Computed values

Sr3WO6 (P21/c) (no spin) was studied in r2SCANh, where its cell volume per atom equals 14.2 Å^3/atom.

Within DFT-r2SCAN, Sr5Ga6O14 (P2_1/c) is found to have an electronic part of the relative permittivity at the r²SCAN level of 3.26.

Nd2Al3Ge (Pmm2) was studied in r2SCAN+rVV10 (remark: 4f moments left out), where its magnetic moment per atom equals 0.00 Bohr magnetons per atom.

CaSbO3 (P21/c) was studied in DFT-HSE06, where its cell volume per atom equals 13.3 Å^3/atom.